First-principles data

| formula | space group | system | method | result |
|---|---|---|---|---|
| WTe2 | - | two-dimensional crystal | LAK | calculated band gap 1.39 eV |
| SnGe3 | P-6m2, no. 187 | ε_biax = -2% in the (0001) plane | PET-MAD-S 1.6+D3(BJ) (machine-learned potential) | volume 25.0 Å³/atom |